* YbPdF₆ in R3̄: r2SCAN meta-GGA electric field gradient (EFG) Vzz at fluorine nuclei 17.2 ×10²¹ V/m², electric field gradient asymmetry η at the fluorine nucleus 0.13